Computed values

| formula | space group | theory | result |
|---|---|---|---|
| trigonal In₃NAsSb | P3m1 | GGA-PBE | D(E) averaged from about 0.4 eV below to about 0.4 eV above EF 0.191 states/eV per atom |
| orthorhombic MgSc₃ | Imm2 | GGA-PBEsol | D(E) averaged from about 0.4 eV below to about 0.4 eV above EF 1.553 states/eV per atom; Drude plasma energy ħω_p averaged over directions 1.885 eV; orientationally averaged ρλ figure of merit 26.90 10⁻¹⁶ Ω m²; mixing energy relative to Sc and Mg in the P63/mmc structure 20.74 meV per atom |